crystal & symmetry & theory & volume [Å³ per atom] \\
\hline
Fe5Co4Ni & No. 123 & EAM (force field) & 11 \\
In3Sn & No. 12 & PBEsol & 26 \\